Simulation summary

We ran PET-OMat-S (machine-learned potential) on tetragonal Y2Au2Bi (space group #127) and found that its modulus of rigidity (Hill average) is 22.39 GPa, its Young's modulus (Voigt–Reuss–Hill average) is 60.96 GPa, its elastic stiffness coefficient c11 is 94.25 GPa, its elastic stiffness coefficient c12 is 68.40 GPa, its elastic stiffness coefficient c13 is 59.02 GPa and its elastic stiffness coefficient c33 is 97.50 GPa.
When hexagonal FrMnBr3 (space group #194) is calculated with DFT (PBEsol) (remark: not the ground state), the modulus of rigidity (Hill average) is 6.91 GPa, the Young's modulus (Voigt–Reuss–Hill average) is 17.93 GPa, the elastic stiffness coefficient c11 is 26.02 GPa, the elastic stiffness coefficient c12 is 9.34 GPa, the elastic stiffness coefficient c13 is 5.87 GPa and the elastic stiffness coefficient c33 is 40.40 GPa.
We ran r2SCAN+rVV10 on triclinic Co2Se2BrCl (space group #2) and found that its modulus of rigidity (Hill average) is 21.43 GPa, its Young's modulus (Voigt–Reuss–Hill average) is 54.17 GPa, its energy of mixing ΔE_mix (reference states: CoSeBr and CoSeCl, both in space group C2/m) is 0.816 meV atom⁻¹ and its Poisson's ratio (Voigt–Reuss–Hill average) is 0.264.
We ran MACE-MPA-0 (machine-learned potential) on tetragonal Pt4Cu5 (space group #139) and found that its modulus of rigidity (Hill average) is 52.96 GPa, its Young's modulus (Voigt–Reuss–Hill average) is 144.3 GPa, its elastic stiffness coefficient c11 is 263.4 GPa, its elastic stiffness coefficient c12 is 119.0 GPa, its elastic stiffness coefficient c13 is 153.0 GPa and its elastic stiffness coefficient c33 is 201.0 GPa.
When Nb2V3Ru (space group Cmmm) is calculated with PET-OMAD-S (machine-learned potential), the modulus of rigidity (Hill average) is 56.48 GPa, the Young's modulus (Voigt–Reuss–Hill average) is 153.8 GPa, the highest zone-center phonon frequency of the computed cell is 285.8 cm⁻¹, the energy of mixing ΔE_mix (reference states: Nb5Ru and V5Ru, both in space group Cmmm) is 53.19 meV atom⁻¹, the Poisson's ratio (Voigt–Reuss–Hill average) is 0.362 and the isotropic aggregate VP is 5.566 km s⁻¹.
We ran SevenNet-0 (machine-learned potential) on tetragonal CaNbIr2Al (space group #119) and found that its modulus of rigidity (Hill average) is 34.33 GPa, its Young's modulus (Voigt–Reuss–Hill average) is 94.68 GPa, its elastic stiffness coefficient c11 is 153.1 GPa, its elastic stiffness coefficient c12 is 106.6 GPa, its elastic stiffness coefficient c13 is 118.2 GPa and its elastic stiffness coefficient c33 is 200.6 GPa.
When cubic Ta4AlS8 (space group #216) is calculated with SevenNet-l3i5 (machine-learned potential), the modulus of rigidity (Hill average) is 33.49 GPa, the Young's modulus (Voigt–Reuss–Hill average) is 88.23 GPa, the elastic stiffness coefficient c11 is 120.5 GPa, the elastic stiffness coefficient c12 is 60.36 GPa, the elastic stiffness coefficient c44 is 35.98 GPa and the Poisson's ratio (Voigt–Reuss–Hill average) is 0.317.
When monoclinic Co8Pt3 (space group #12) is calculated with MEAM (force field), the modulus of rigidity (Hill average) is 69.19 GPa, the Young's modulus (Voigt–Reuss–Hill average) is 186.9 GPa, the Poisson's ratio (Voigt–Reuss–Hill average) is 0.351, the isotropic aggregate VP is 4.877 km s⁻¹, the shear sound speed (polycrystalline) is 2.338 km s⁻¹ and the elastic-constant Debye temperature TD is 336.3 K.
When monoclinic AuPO4 (space group #15) is calculated with DFT (r2SCAN), the modulus of rigidity (Hill average) is 18.63 GPa, the Young's modulus (Voigt–Reuss–Hill average) is 47.06 GPa, the Poisson's ratio (Voigt–Reuss–Hill average) is 0.263, the isotropic aggregate VP is 3.181 km s⁻¹, the shear sound speed (polycrystalline) is 1.803 km s⁻¹ and the elastic-constant Debye temperature TD is 247.1 K.
When monoclinic Cd2SnBr6 (space group #12) is calculated with PET-MAD-S 1.6+D3(BJ) (machine-learned potential), the modulus of rigidity (Hill average) is 9.04 GPa, the Young's modulus (Voigt–Reuss–Hill average) is 23.26 GPa and the Poisson's ratio (Voigt–Reuss–Hill average) is 0.287.
We ran DFT (PBEsol) on orthorhombic BeZnSe2 (space group #26) and found that its modulus of rigidity (Hill average) is 37.81 GPa, its Young's modulus (Voigt–Reuss–Hill average) is 96.46 GPa, its Poisson's ratio (Voigt–Reuss–Hill average) is 0.276, its isotropic aggregate VP is 4.971 km s⁻¹, its shear sound speed (polycrystalline) is 2.767 km s⁻¹ and its elastic-constant Debye temperature TD is 340.7 K.
When Al8PNAs2Bi2Sb2 (space group Pm) is calculated with PET-OMAD-S (machine-learned potential), the modulus of rigidity (Hill average) is 22.25 GPa, the Young's modulus (Voigt–Reuss–Hill average) is 56.25 GPa, the highest zone-center phonon frequency of the computed cell is 714.7 cm⁻¹, the Poisson's ratio (Voigt–Reuss–Hill average) is 0.264, the isotropic aggregate VP is 3.938 km s⁻¹ and the shear sound speed (polycrystalline) is 2.230 km s⁻¹.
When tetragonal CsSrTeF (space group #129) is calculated with vdW-DF3-opt2, the modulus of rigidity (Hill average) is 10.21 GPa, the Young's modulus (Voigt–Reuss–Hill average) is 27.31 GPa, the elastic stiffness coefficient c11 is 35.06 GPa, the elastic stiffness coefficient c12 is 24.96 GPa, the elastic stiffness coefficient c13 is 18.71 GPa and the elastic stiffness coefficient c33 is 60.00 GPa.
We ran MACE-MPA-0 (machine-learned potential) on orthorhombic LiLaRhSi2 (space group #22) and found that its modulus of rigidity (Hill average) is 45.02 GPa, its Young's modulus (Voigt–Reuss–Hill average) is 116.3 GPa, its elastic stiffness coefficient c11 is 139.1 GPa, its elastic stiffness coefficient c12 is 50.46 GPa, its elastic stiffness coefficient c13 is 79.65 GPa and its elastic stiffness coefficient c33 is 151.4 GPa.
We ran EAM (force field) on Fe3Pd2Pt2Ni2 (space group Cm) and found that its modulus of rigidity (Hill average) is 42.21 GPa, its Young's modulus (Voigt–Reuss–Hill average) is 117.6 GPa, its highest zone-center phonon frequency of the computed cell is 253.8 cm⁻¹, its energy of mixing ΔE_mix (reference states: Fe3Pt4Ni2 and Fe3Pd4Ni2, both in space group C2/m) is 29.69 meV atom⁻¹, its Poisson's ratio (Voigt–Reuss–Hill average) is 0.393 and its isotropic aggregate VP is 4.306 km s⁻¹.
When orthorhombic PtAlIn3Ga (space group #24) is calculated with MACE-MPA-0 (machine-learned potential), the modulus of rigidity (Hill average) is 20.00 GPa, the Young's modulus (Voigt–Reuss–Hill average) is 53.89 GPa, the highest zone-center phonon frequency of the computed cell is 239.9 cm⁻¹, the energy of mixing ΔE_mix (reference states: PtAl4Ga and PtIn4Ga, both in space group P4/mmm) is 42.58 meV atom⁻¹, the Poisson's ratio (Voigt–Reuss–Hill average) is 0.347 and the isotropic aggregate VP is 3.306 km s⁻¹.